Simulation summary

According to r2SCAN, HgSnPbSe3 (P21/m) has a calculated minimum direct band gap of 0.820 eV.